Q: What does PBE+U give for hafnium titanium vanadium oxide (HfTi$_2$VO$_8$) (P2)?
A: The magnetization M is 0.1 μB per atom.

Task: estimate the r²SCAN+rVV10 result for NiPS3 (C2/m) (+0.5% biaxial strain in the (001) plane).
Answer: magnetization M 0.0 μB per atom

Task: estimate the r2SCAN result for vanadium tin sulfide (VSnS$_4$) (P2/m) (on the lattice of VSnSe4).
Answer: magnetization M 0.0 μB per atom

Task: estimate the optB88-vdW result for Mn$_2$Fe$_2$Co intermetallic (Cm) (+3.6% biaxial strain in the (001) plane) (remark: doubtful).
Answer: magnetization M 0.3 μB per atom

Q: What does LDA give for FeAl (Pm-3m) (at 7.5 GPa)?
A: The magnetization M is 0.3 μB per atom.

Q: What does PBEsol give for Na2NiAlF7 (Imma)?
A: The magnetization M is 0.2 μB per atom.
In experiments on Na2NiAlF7 (Imma), the saturation moment per atom is 0.00755 μB (spontaneous moment, extrapolated to 0 K, magnetisation).

Task: estimate the PBEsol result for chromium titanium sulfide (Cr$_2$TiS$_4$) (C2/m) (-1% uniaxial strain along [001]).
Answer: magnetization M 0.8 μB per atom

Task: estimate the HSE06 result for calcium vanadium oxide (Ca$_3$VO$_4$) (Pm$\bar{3}$m).
Answer: magnetization M 0.0 μB per atom

Task: estimate the SCAN result for vanadium chromium selenide (VCrSe$_2$) (C2/m).
Answer: magnetization M 0.0 μB per atom

Task: estimate the LDA result for CuCo$_2$Ni intermetallic (P4/mmm).
Answer: magnetization M 0.9 μB per atom

Q: What does PBE+U give for AgCoF$_6$Sb (P4$_2$nm)?
A: The magnetization M is 0.3 μB per atom.

Task: estimate the PBEsol result for MnFe intermetallic (P4/mmm) (on the lattice of MnGa).
Answer: magnetization M 1.9 μB per atom